Computed values

| compound | case | theory | remark | solution energy (taking up wurtzite ZnO and giving off monoclinic HfO2) [eV per Zn] |
|---|---|---|---|---|
| substrate-free Hf0.5Zr0.5O2 film 6 cation layers thick, cut parallel to the (001) plane of the monoclinic P21/c crystal | alternate Hf and Zr planes, 2×1 cell, no passivation, 1 Zn for Hf and 1 V_O per 53 Å² of cell area, dopants in the innermost layers | r2SCAN on r2SCAN+rVV10 geometries | not checked against measurements | 1.510 |